First-principles data

1. ordered Ga₀.₅Al₀.₅N [R3m, #160], uniaxial [112̄0] strain of +0.5%: PBEsol on HSE06 bands with spin–orbit coupling average μ_e perpendicular to the stress direction at T = 300 K 1421 cm²/(V s), isotropically averaged hole mobility (T = 300 K) 73.86 cm²/(V s), hole mobility along the stress direction at 300 K 65.60 cm²/(V s), average hole mobility perpendicular to the stress at 300 K 77.99 cm²/(V s); vs experiment: Ga0.5Al0.5N (alloy, P63mc): electron mobility 74 cm²/(V s) (film, 4.4e+18 carriers per cm³, n-type, Si-In co-doped); Ga0.5Al0.5N (alloy, wurtzite, P63mc): hole mobility 2.7 cm²/(V s) (film, 2.2e+17 carriers per cm³, p-type, Mg-doped, on AlN/sapphire template)
2. 2H-MoTe₂, uniaxial [0001] strain of -1%: PBEsol on HSE06 bands with spin–orbit coupling average μ_e perpendicular to the stress direction at T = 300 K 151.1 cm²/(V s), isotropically averaged hole mobility (T = 300 K) 84.94 cm²/(V s), hole mobility along the stress direction at 300 K 51.34 cm²/(V s), average hole mobility perpendicular to the stress at 300 K 101.7 cm²/(V s)
3. ordered AlP₀.₅As₀.₅ [P4̄m2, #115], uniaxial [001] strain of -2.4%: PBEsol on HSE06 bands with spin–orbit coupling (remark: doubtful) average μ_e perpendicular to the stress direction at T = 300 K 553.1 cm²/(V s), hole mobility along the stress direction at 300 K 288.1 cm²/(V s)